Q: What does DD-r²SCAN give for Si on Al's site next to a vacancy of O in rhombohedral LaAlO3 in R-3c (in its lowest form at each charge) (remark: rough, as the host's stress is far from linear; the pair may not be bound; not checked against measurements)?
A: The pressure coefficient of ε(+2/+1) − EV is -10 meV/GPa and the pressure coefficient of the depth of the (+2/+1) charge transition level below the conduction band edge is 2 meV/GPa.

Task: estimate the PBEsol result for the band of the antisymmetric Si-N stretch of NH bonded to two Si (one mode per cell) at the reacting site after the step N-H* + SiPh(OMe)3 → N-SiPh(OMe)2* + MeOH on β-Si3N4(0001) with 6.0 NH2 and 6.0 NH per nm² (1.5 nm² cell) (remark: not checked against measurements; the product may have lower forms).
Answer: IIR per cell (E ⊥ surface) 97 km/mol

Q: What does DD-PBE0 on HSE06 geometries give for Cr on Hf's site in HfZrO4 in Pc (polar orthorhombic phase, Hf and Zr in alternate (001) planes, charge -1, spin 3/2, about C1 symmetry, nucleus: Zr with 7 O at 2.04 to 2.27 Å, 3.36 Å from the atom with the most spin) (remark: not checked against measurements)?
A: The quadrupolar coupling constant of ⁹¹Zr is -22.1 MHz.

Q: What does r²SCAN give for polar orthorhombic (Pca21) Hf0.5Zr0.5O2 with Sc on 12.5% of the cation sites and compensating vacancies on 3.12% of the O sites ((001) film at +2% biaxial strain, one quasi-random Hf14Zr14Sc4O62 cell, uniform polarization reversal through the tetragonal structure) (remark: not checked against measurements; the tetragonal structure is distorted)?
A: The polarization reversal barrier is 22.5 meV per formula unit, the relative energy of the reversed state (initial state = 0, dopants not redistributed) is 5.5 meV per formula unit and the spontaneous polarisation along c, taken as half the switched charge is 33.5 μC/cm².

Task: estimate the HSE06 result for an AsGaIn≡As• centre near the interface of Al2O3 on As-terminated In0.5Ga0.5As(001) (1.4 Å into the In0.5Ga0.5As from interface 2, the lower As-terminated (001) face of In0.5Ga0.5As against Al2O3, total charge 0, reaction: among the atoms of As• + H2S, a step that forms As-S) (remark: one path at one site in one model; a more direct path may be much lower; the start was held apart, and is no minimum; a doubtful saddle; no saddle lies above both ends; not checked against measurements).
Answer: forward energy barrier 0.00 eV

Task: estimate the r²SCAN on HSE06 geometries result for C on Al's site next to C on O's site in alpha-Al2O3 in R-3c (charge 0, spin 1/2, about C1 symmetry, nucleus: C with 1 C at 1.34 Å and 3 Al at 2.06 to 2.23 Å, part of the defect and with the most spin) (remark: in a test radical the isotropic part was over 25% off the all-electron value).
Answer: ¹³C isotropic hyperfine parameter a_iso 98.7 MHz and dipolar ¹³C hyperfine coupling constant T (A∥ = a_iso + 2T) 68.7 MHz

Q: What does r²SCAN on r²SCAN+rVV10 geometries give for a free-standing (010)-oriented film of polar orthorhombic HfO2 (Pmn21, 6 cation layers thick) (indexed with a = 3.4 Å, b = 5.1 Å, c = 3.8 Å, coverage of 2 H2O per 26 Å² on each surface) (remark: the same calculation in r2SCAN+rVV10 missed its lab check)?
A: The surface energy (mean of both faces, relative to the crystal and free H2O at 0 K) is 0.01 J m⁻² and the average adsorption energy E_ads per H2O molecule, referenced to the clean slab (negative if favourable) is -0.827 eV.

Task: estimate the r²SCAN result for a Zn atom (bonded to 4 O; 3.11 Å from the defect) at interstitial H (charge +1; as a hydroxyl; nearest metals In at 2.5 Å, In at 2.7 Å, In at 2.8 Å, Zn at 2.9 Å and Zn at 3.1 Å) in amorphous InGaZnO_x (In/Ga/Zn molar ratio 2/1/3) (remark: not checked against measurements; a learned potential made the glass; without the cell's charged background, about 0.2 eV higher per unit of positive charge; with the core hole its sign may differ).
Answer: Zn 1s XPS binding energy shift (initial-state approximation) referenced to the mean of all Zn sites in the defect-free film 0.23 eV and initial-state contribution to the Zn 1s binding energy shift, referenced to the same atom with no defect present 0.01 eV

Q: What does PBEsol give for the band of the bend of OH bonded to Si (mixed with the Si-O stretch of OH bonded to Si; motion of the slab's own bonds; one mode per cell) at the reacting site before the step O-H* + Hf(NEt2)4 → O-Hf(NEt2)3* + HNEt2 on α-cristobalite SiO2(101) surface with 4.9 single silanol groups per nm² (A_cell = 1.6 nm²) (remark: not checked against measurements)?
A: The IIR per cell (E ⊥ surface) is 11 km/mol.

Task: estimate the optB86b-vdW result for a bilayer of boron phosphide on WSSe (S-W-Se from the bottom) in AbA Bc stacking (anion positions in capital letters, lowest plane first, strained to remove the lattice mismatch) (remark: not checked against measurements).
Answer: dipole potential step (upper vacuum relative to lower vacuum) 796.7 mV, interlayer shear mode frequency in the rigid-layer approximation 30.3 cm⁻¹ and layer-breathing mode (LBM) frequency for rigid layers 56.6 cm⁻¹

Q: What does HSE06 on r²SCAN geometries give for an In atom (bonded to 5 O; 3.39 Å from the defect) at an O vacancy holding two H (charge 0; as two H on metals; the missing O was bonded to 3 In and 1 Ga; nearest metals Ga at 2.1 Å, In at 2.2 Å, In at 2.2 Å, In at 2.3 Å and In at 3.6 Å) in amorphous In-Ga oxide (In:Ga = 3:1) (remark: such values missed their lab check, which had only other elements; a learned potential made the glass)?
A: The C_Q (e²qQ/h) of ¹¹⁵In is -82 MHz.

Q: What does r²SCAN+rVV10 give for a single Mo adatom at a B step (with a triangular microfacet) of fcc Co(111) (remark: this method missed its lab check on barriers; the adatom is metastable, as it's lower once it enters or rearranges the surface; functionals disagree on its spin)?
A: The hopping activation energy on the upper side of the step, on the terrace is 0.221 eV, the energy barrier for hops parallel to the step, at its lower edge is 0.124 eV, the downhill hopping barrier across the step, from the upper edge is 0.621 eV, the Schwoebel barrier for hopping over the step edge (descent saddle less terrace saddle) is 0.613 eV, the step-descent barrier by exchange, from the upper step edge is 0.131 eV and the excess energy of the exchange-descent transition state over the terrace-diffusion transition state is 0.123 eV.

Q: What does r²SCAN give for a Si•(Si₂Ge) dangling bond near the SiO2/Si0.5Ge0.5(001) interface with the Si0.5Ge0.5 held to the Si in-plane lattice (0.8 Å into the Si0.5Ge0.5 from interface 2, total charge 0, reaction: Si• + HCl → Si-Cl + H) (remark: one path at one site in one model; the released atom ends up bonded, not free; not checked against measurements)?
A: The EIS − E(DB⁰) − E(HCl, gas) is 1.15 eV and the final-state energy on the reaction path, measured from the unreacted neutral dangling bond and isolated HCl is 0.16 eV.

Task: estimate the LAK on r²SCAN geometries result for an H atom (neighbours Ga at 1.66 Å (which has 4 O), Ga at 1.89 Å (4 O); nearest O at 2.37 and 2.38 Å) at interstitial H (charge -1; as H on metal; nearest metals Ga at 1.7 Å, Ga at 1.9 Å, Ga at 2.8 Å, Ga at 3.2 Å and Ga at 3.3 Å) in Ga2O3 in the amorphous phase (remark: such values missed their lab check, which had only other elements; a learned potential made the glass; usually not the lowest form at this charge).
Answer: ²H QCC (C_Q) 0.044 MHz and quadrupolar asymmetry parameter ηQ 0.65

Task: estimate the r²SCAN result for a Ga atom (bonded to 4 O; 3.25 Å from the defect) at an O vacancy holding one H (charge +1; as H on metal; the missing O was bonded to 3 Ga; nearest metals Ga at 1.9 Å, Ga at 2.3 Å, Ga at 2.7 Å, Ga at 2.9 Å and Ga at 2.9 Å) in amorphous In-Ga-O with In:Ga = 1:2 (remark: such values missed their lab check; a learned potential made the glass).
Answer: NQCC C_Q for Ga-71 -17.1 MHz and quadrupolar asymmetry parameter ηQ 0.70

Task: estimate the r²SCAN result for cleavage on the (111) plane of PbTe in Fm-3m (cut between atomic planes 1.89 Å apart, with Te outermost on one side and Pb on the other) (remark: not checked against measurements; may depend on the slab's thickness).
Answer: work of cleavage into two relaxed (1×1) surfaces 1.395 J m⁻², sum of the unrelaxed surface energies of the two cleavage faces (γ1 + γ2) 2.12 J m⁻² and unrelaxed work of separation per bond broken 0.82 eV

Q: What does r²SCAN+rVV10 give for CF2 on the bare IrO2(110) surface (non-dissociative adsorption, θ = 0.83 nm⁻²) (remark: the thin slab distorts; at best metastable, as a reacted form is lower in r2SCAN+rVV10)?
A: The length of the shortest adsorbate-to-surface C-Ir bond is 2.08 Å, the length of the shortest adsorbate-to-surface C-O bond is 1.44 Å and the maximum adsorption-induced C–F bond length change is 0.043 Å.

Q: What does r²SCAN with HSE06 band edges give for Ir_Ba in tetragonal perovskite barium titanate (growth conditions chosen to minimise the dopant's formation energy, chemical potentials of 0 eV (Ir) and -5.45 eV (Ba) referenced to the elements) (remark: the perfect host is probably unstable at 0 K; an unsure finite-size correction; not checked against measurements)?
A: The formation energy at the VBM for charge state +5 is -3.22 eV.

Q: What does rev-vdW-DF2 give for (CH3)3CNH2(ads) → CH3C(CH2)(CH3)NH2(ads) + H(ads) on chd-precovered (1.9 nm⁻²) Ru(0001) (1.59 nm² cell, chd: 1,3-cyclohexadiene)?
A: The length of the breaking C-H bond in the transition state is 1.55 Å, the ν‡ (magnitude of the imaginary frequency, fixed slab) is 980 cm⁻¹, the q_Bader(ads) at the TS is -0.12 e and the ZPE difference between transition state and initial state is -0.16 eV.

Task: estimate the ωB97M-V/SMD//B3LYP-D4 result for the third saddle point along the aqueous-phase hydrolysis of the Si-N bond of the Si(OH)3-NHSiH3 cluster (silicon nitride model) (4 further explicit waters, in pure water, associative path; at this point: 2 H transfers).
Answer: Wiberg bond index of the Si–N bond to the leaving group 0.41, intrinsic atomic orbital partial charge on the central silicon atom 1.85 e and IAO partial charge of the leaving nitrogen atom -0.93 e

Q: What does PBEsol give for A1 (fcc) Cu as an ideal crystal (minimal cell that admits no slip, under tension along the (553) plane normal at 0 K, no transverse strain or shear, positive stress means tension)?
A: The stress along the loading direction at 30% strain is 24.1 GPa and the stress along the loading direction at 33% strain is 23.1 GPa.

Task: estimate the LAK on r²SCAN geometries result for an O atom (bonded to 2 Ga and 1 Zn; 2.79 Å from the defect) at an O vacancy (charge +2; the missing O was bonded to 2 Ga and 1 Zn; nearest metals Zn at 1.9 Å, Ga at 1.9 Å, Ga at 3.0 Å, Zn at 3.3 Å and Ga at 3.5 Å) in amorphous Ga-Zn-O with Ga:Zn = 2:1 (remark: such values missed their lab check; a learned potential made the glass).
Answer: ¹⁷O quadrupolar coupling constant C_Q 4.76 MHz

Task: estimate the HSE06 on r²SCAN geometries result for a Ga atom (bonded to 4 O at 1.79 to 1.93 Å) in amorphous In-Ga-O with In:Ga = 1:5 (undefected host, quenched structure no. 4) (remark: such values missed their lab check; a learned potential made the glass; the sign means little, as η is near 1).
Answer: NQCC C_Q for Ga-71 20.6 MHz

Q: What does r²SCAN give for layered hexagonal phase of Al0.67Sc0.33N containing calcium at 8.33% and titanium at 8.33% of the cation sites, constrained to stay flat (unstressed, disorder represented by a single Al24Sc16Ti4Ca4N48 quasirandom cell) (remark: the same calculation in HSE06 missed its lab check)?
A: The calculated bandgap (counting any defect levels) is 1.05 eV.

Task: estimate the HSE06 result for O_i in A-type lanthanum oxide (total magnetic moment 0 μB for q = +2 and 1 μB for q = +1, metastable configuration at q = +1) (remark: one charge is never the lowest (negative U); the host also self-traps holes; from an extrapolated curve; such barriers missed their lab check, and real ones can be far lower).
Answer: Marcus-theory energy barrier to hole capture, initial charge +1 0.31 eV

Task: estimate the PBE0-D3(BJ)//ωB97X-D3(BJ) result for the gas-phase reaction IrF6 + CH3CH2OH → Ir(CH3CH2O)F5 + HF (remark: the same calculation in ωB97M-V missed its lab check on transition metals' reaction enthalpies; strong spin-orbit coupling is left out).
Answer: reaction enthalpy ΔHr (298 K) -70.3 kJ/mol

Q: What does DD-PBE0 on HSE06 geometries give for Li_Mg in cubic magnesium oxide in Fm-3m (charge +1, spin 1, about Cs symmetry, nucleus: O with 6 Mg at 2.08 to 2.14 Å, 2.96 Å from the atom with the most spin, mean of 2 alike) (remark: HSE06, which gave the structure, may spread the hole too far)?
A: The a_iso(¹⁷O) is -1.06 MHz, the anisotropic part b of the ¹⁷O hyperfine interaction (A∥ = a_iso + 2b) is -2.49 MHz, the oxygen-17 quadrupole coupling constant (QCC) is -0.80 MHz and the net spin within the atom's Voronoi cell is 0.026 electrons.

Task: estimate the ωB97M-V/C-PCM//B3LYP-D4 result for the reaction in which Br2 in water oxidizes the cadmium–tellurium bond of the CdTe model cluster Cd(OH)(H2O)2-TeH (with 3 extra water molecules treated explicitly, 1 mol L⁻¹ etchant, oxidation via a multistep mechanism) (remark: this method missed its lab check; no saddle was found, so a constrained structure stands in for it; a structure keeps a stray imaginary mode; includes the metal's uptake of water; the metal may hold too few waters).
Answer: Gibbs free energy of the first transition state (Te-Br bond formation) relative to the separated reactants at 25 °C -5.2 kJ/mol and Gibbs energy ΔG of transition state 3 (tellurium–bromine bond formation) at 25 °C with respect to the reactants at infinite separation -119.9 kJ/mol

Task: estimate the RPBE//rev-vdW-DF2 result for the reaction SiI* + H* → HI* + Si* on Si/Ti-terminated Ti5Si3(0001) (remark: not checked against measurements; the program warned about an electronic state).
Answer: energy of reaction with all species adsorbed separately 2.10 eV

Q: What does ωB97M-V//ωB97X-D3(BJ) give for e + W(CO)4(THF) → W(CO)4⁻ + THF (dissociative attachment, gas phase) (thf: tetrahydrofuran) (remark: not checked against measurements)?
A: The thermochemical reaction threshold ΔE(0 K) is -0.30 eV.

Task: estimate the HSE06 result for interstitial H in orthorhombic Sb2Se3 in Pnma (remark: a lower state may be missing).
Answer: (+/-) transition level above the valence band 1.03 eV and (+/-) transition level below the conduction band 0.41 eV

Task: estimate the ωB97M-V/SMD//B3LYP-D4 result for Si-H bond oxidation by H2O2 in aqueous solution (Si cluster model Si(SiH3)3-H) (1 extra explicit H2O, etchant concentration 1 mol/L, multi-step oxidative route) (remark: this method missed its lab check; the change with temperature is unreliable).
Answer: free energy of activation ΔG_act (80 °C, max. rise from reactants or any prior minimum) 166.9 kJ/mol and log10 of the per-bond transition state theory rate in s⁻¹ at 80 °C in 1 M etchant -11.8